Calculations on CsCl-type CaPd [Pm-3m, No. 221] with r2SCAN yield a formation enthalpy of -0.66 eV/atom. With r2SCAN, we obtain for BeHgGe2As4 [I-4] a formation enthalpy of -0.09 eV/atom. With r²SCAN+rVV10, we obtain for Tl2ZrTe3 [C2/m] a formation enthalpy of -0.71 eV/atom. Calculations on cubic BKMgO3 [P213, No. 198] with r²SCANh yield a formation enthalpy of -2.65 eV/atom. With r²SCAN+rVV10, we obtain for tetragonal CuKLaTe4 [P4/nmm, No. 129] a formation enthalpy of -1.04 eV/atom. With r2SCAN, we obtain for hexagonal EuGaSi [P-6m2, No. 187] a formation enthalpy of -0.64 eV/atom. Calculations on monoclinic In7O32RuV8 [C2/m, No. 12] with HSE06 yield a formation enthalpy of -2.08 eV/atom. Calculations on hexagonal Fe2Ge3O8 [P63mc, No. 186] with HSE06 yield a formation enthalpy of -1.64 eV/atom. Calculations on orthorhombic GaMg2Pd2 [Immm, No. 71] with r2SCAN yield a formation enthalpy of -0.62 eV/atom. With r2SCAN, we obtain for hexagonal La2Ni12P7 [P-6, No. 174] a formation enthalpy of -0.76 eV/atom. With OFR2, we obtain for hexagonal AlNTi2 [P63/mmc, No. 194] a formation enthalpy of -1.29 eV/atom. With rev-vdW-DF2, we obtain for monoclinic Ga2Sb2Te5 [C2/m, No. 12] a formation enthalpy of -0.13 eV/atom. Calculations on Ba3VAs3O [Pnma] with r²SCAN+rVV10 yield a formation enthalpy of -1.64 eV/atom. Calculations on orthorhombic SiWZr [Pnma, No. 62] with r2SCAN yield a formation enthalpy of -0.68 eV/atom. Calculations on VRu4Ga3 [I4/mmm] with r2SCAN yield a formation enthalpy of -0.45 eV/atom. With r²SCAN+rVV10, we obtain for anti-CdI2-type dititanium oxide a formation enthalpy of -2.03 eV/atom. Calculations on hexagonal Ga2O4Sn [P-62c, No. 190] with HSE06 yield a formation enthalpy of -1.48 eV/atom. Calculations on orthorhombic Cu4F12Sr [Immm, No. 71] with r²SCAN+U yield a formation enthalpy of -2.13 eV/atom. Calculations on triclinic Bi17In6O36Sc [P1, No. 1] with r²SCANh yield a formation enthalpy of -1.43 eV/atom. With PBEsol, we obtain for rhombohedral C2NTa4 [R-3m, No. 166] a formation enthalpy of -0.81 eV/atom. Calculations on monoclinic AgSbTe [C2/m, No. 12] with r2SCAN yield a formation enthalpy of -0.04 eV/atom. Calculations on Zr2C [P-3m1] with r2SCAN yield a formation enthalpy of -0.70 eV/atom. Calculations on tetragonal KNdTe4 [P4/nbm, No. 125] with HSE06 yield a formation enthalpy of -1.13 eV/atom. With r2SCAN, we obtain for Ta5Mo4 [I4/mmm] a formation enthalpy of -0.17 eV/atom.